DFT results

RPBE//rev-vdW-DF2 predicts that the reaction Si(CH3)3(N(C(CH3)(NCH(CH3)2))(CH(CH3)2))* → Si(CH3)2(N(C(CH3)(NCH(CH3)2))(CH(CH3)2))* + CH3* on Co(0001) (remark: the reactant is unbound in this method, so this means little) has a transition-state energy relative to the adsorbed reactant of 3.11 eV.